{"formula": "monoclinic calcium vanadium oxide (Ca3V2O8)", "sg": "C2/m", "case": "W at the vanadium position, sublattice concentration 1/8", "xc": "DD-RSH-CAM", "calculated E_gap (HOMO-LUMO) [eV]": 5.030, "M_tot per cell [μB]": 1, "largest single-site spin moment (m_max) [μB]": 0.808}
{"formula": "tetragonal Si11C", "sg": "P-4m2", "xc": "LDA", "density of electronic states g(E) within roughly 0.4 eV on either side of the Fermi level [states/eV per atom]": 0.060}
{"formula": "YF3", "sg": "P-3c1", "case": "(0001) surface, 3.5 Å film", "xc": "GGA-PBEsol", "valence band maximum below the vacuum level [eV]": 8.52}
{"formula": "Ta9Co2S6", "sg": "P-62m", "case": "Fe substituting for Co, 1 in 4", "xc": "HSE06", "substitution energy [eV]": 0.88}
{"formula": "spinel MgV2O4", "case": "Ca at the vanadium position, 12.5% Ca doping", "xc": "mBEEF", "remark": "not the ground state", "spin polarization ratio near the Fermi energy [%]": 100, "M_tot per cell [μB]": 13, "largest single-site spin moment (m_max) [μB]": 1.879}
{"formula": "ScGaN2", "sg": "Cm", "case": "(010) surface, 8.4 Å film", "xc": "r²SCAN", "valence band maximum below the vacuum level [eV]": 4.33}
{"formula": "orthorhombic GaAl3P2Sb2", "sg": "Amm2", "xc": "r²SCAN", "calculated max. energy gap near EF [eV]": 0.794, "calculated E_gap (HOMO-LUMO) [eV]": 0.794}
{"formula": "cadmium oxide (CdO)", "case": "(10-10)-oriented slab, ~13 Å thick", "xc": "optB86b-vdW", "valence band maximum below the vacuum level [eV]": 5.82}
{"formula": "hexagonal ScCo6Ge4Si2", "sg": "P6/mmm", "case": "(10-11) surface, film thickness 11.2 Å", "xc": "GGA-PBEsol", "work function Φ [eV]": 4.92}
{"formula": "triclinic tantalum tin selenide (Ta2Sn3Se10)", "sg": "P-1", "case": "In at the Sn position (site 1 of 2), sublattice concentration 1/6", "xc": "rVV10", "substitution energy [eV]": 0.04}
{"formula": "SrScCuTe3", "sg": "P21/m", "xc": "HSEsol", "calculated minimum vertical band gap [eV]": 0.910, "harmonic mean of the directional hole effective masses [m₀]": 0.386}
{"formula": "cubic manganese silicide (Mn13Si3)", "sg": "Pm-3m", "case": "Mg at the Mn position (site 2 of 4), sublattice concentration 1/26", "xc": "PET-OMat-S (machine-learned potential)", "substitution energy [eV]": 1.08}